| compound | space group | case | method | remark | result |
|---|---|---|---|---|---|
| tetragonal strontium hafnate | - | Br at the O position (6-fold site), substituted fraction x = 1/18 | TM | doubtful: it includes the strain energy of another functional's geometry | substitution energy 6.9 eV |
| Zr<sub>6</sub>CuGa<sub>2</sub> | P31m | Cd at the Ga position, substituted fraction x = 1/12 | r2SCAN meta-GGA | - | substitution energy 1.5 eV |
| Hf<sub>4</sub>AlC<sub>2</sub>Te | P-6m2 | neutral Hf-on-Al antisite, 32-atom supercell, referenced to the pure elements | r2SCAN meta-GGA | - | formation energy 1.7 eV |
| K<sub>2</sub>NaNbO<sub>4</sub> (100) | I-4 | film thickness 5.7 Å | HSE12s | - | electron affinity 0.7 eV |
| Nb<sub>8</sub>Rh | I4/mmm | - | PET-MAD-S 1.6 (machine-learned potential) | - | elastic constant C44 28.91 GPa; Poisson's ratio (Hill average) 0.372; longitudinal speed of sound in a polycrystal 4.590 km/s; transverse speed of sound in a polycrystal 2.071 km/s; elastic Debye temperature 267.3 K |
| HfTaSe | P4/nmm | neutral vacant Hf site, 24-atom supercell, referenced to the pure elements | TM | doubtful: it includes the strain energy of another functional's geometry | formation energy 2.9 eV |
| NbN | I41md | (110) surface, 5.1 Å film | DFT (PBEsol) | - | ionization potential 3.0 eV |
| HfFeRhAl (110) | F-43m | film thickness 8.6 Å | HSE06 hybrid DFT | doubtful | work function 4.2 eV |
| InGa<sub>4</sub>NAs<sub>4</sub> (11-20) | R3m | film thickness 7.8 Å | DFT (PBEsol) | - | electron affinity 4.2 eV |
| RbKAuSb | Amm2 | Si at the Sb position (10-fold site), substituted fraction x = 1/8 | HSE12 | doubtful | theoretical widest gap near the Fermi level 0.938 eV |
| RuRh<sub>5</sub>Al<sub>6</sub> (001) | Immm | film thickness 12.6 Å | DFT (PBEsol) | - | density of states within about 0.2 eV of the Fermi level 0.353 states/eV per atom |
| Hf<sub>3</sub>Zr<sub>3</sub>GaBi<sub>2</sub> | P-62m | neutral vacant Bi site, 27-atom supercell, referenced to the pure elements | PET-OMat-S (machine-learned potential) | - | formation energy 3.1 eV |
| Mn<sub>2</sub>SiGe | P2<sub>1</sub> | - | r2SCAN meta-GGA | doubtful | volume 13 Å³ per atom |
| V5Ni | C2/m | Cr substituting for V (site 1 of 3), 1 in 20 | PET-OMat-S (machine-learned potential) | - | substitution energy 0.2 eV |
| rubidium hexachlorotechnetate(IV) | Fm-3m | Se at the Cl position, substituted fraction x = 1/24 | r²SCAN+SOC | - | density of states within about 0.4 eV of the Fermi level 0.741 states/eV per atom |
| YTaN2O | Pmc21 | (110) surface, 12.5 Å film | optB86b-vdW | doubtful: it includes the strain energy of another functional's geometry | surface energy 1.7 J/m² |
| PtAu<sub>3</sub> | Pmm2 | neutral vacant Au site (site 1 of 3), in the platinum-rich limit, using a cell of 32 atoms | SevenNet-l3i5 (machine-learned potential) | - | formation energy 0.3 eV |
| HgZnO<sub>2</sub> (10-10) | R-3m | film thickness 5.5 Å | DFT-LDA | - | surface energy 1.0 J/m² |
| KHgSe | - | thin (001)-oriented layer, around 7 Å in thickness, indices relative to the ordered structure's axes, outermost K exchanged for Cs | HSE06@PBE | - | electron affinity 1.1 eV |
| PdNi<sub>2</sub>Sn<sub>4</sub> (001) | C2/m | film thickness 10.1 Å | DFT (PBEsol) | - | surface energy 1.1 J/m² |
| Ti<sub>2</sub>GeN | R-3m | neutral vacant Ti site, simulation box of 28 atoms | r2SCAN meta-GGA | - | mean outward shift of the defect site's first shell of neighbours 0.081 Å; largest shift of a host atom 0.144 Å |
| Ga<sub>2</sub>AlP<sub>3</sub> | P3m1 | Zn at the Al position (site 1 of 2), substituted fraction x = 1/8 | PET-OMat-S (machine-learned potential) | - | substitution energy 1.1 eV |
| L12 Pt<sub>3</sub>In | - | Al at the Pt position, substituted fraction x = 1/24 | r2SCAN meta-GGA | - | substitution energy -1.7 eV |
| TaNiSi | R-3m | Zn at the Si position, substituted fraction x = 1/8 | r2SCAN meta-GGA | - | substitution energy 1.0 eV |
| inverse Heusler Fe<sub>2</sub>CoSi (110) | - | film thickness 7.8 Å | HISS | - | theoretical band gap 0.0 eV |
| PtAu<sub>4</sub>Ag<sub>4</sub> (110) | I4/mmm | film thickness 12.1 Å | SOGGA | doubtful: it includes the strain energy of another functional's geometry | surface energy 1.2 J/m² |
| Sc<sub>5</sub>Si<sub>2</sub>Te | Fmmm | I at the Te position, substituted fraction x = 1/4 | r²SCAN+SOC | doubtful: it includes the strain energy of another functional's geometry | substitution energy 1.5 eV |
| Ca<sub>5</sub>AuZn<sub>4</sub> | P4/mmm | Sr at the Ca position (site 2 of 3), dopant: Sr, 20% | HLE17 | - | density of states within about 0.4 eV of the Fermi level 0.742 states/eV per atom |
| NbRuAl<sub>2</sub> | P4/mmm | Cd at the Al position, dopant: Cd, 12.5% | r2SCAN meta-GGA | - | density of states within about 0.4 eV of the Fermi level 0.539 states/eV per atom |
| Sn11Si | C2 | - | SCAN0 | - | median energy of the optical transitions 2.640 eV |
| Ca<sub>2</sub>Pt<sub>3</sub>Sb | R-3m | neutral Sb-on-Ca antisite, simulation box of 24 atoms | MS1 | - | density of states within about 0.4 eV of the Fermi level 0.384 states/eV per atom |
| Zr3AuC | Cmcm | (110) surface, 9.7 Å film | r2SCAN meta-GGA | - | surface energy 2.1 J/m² |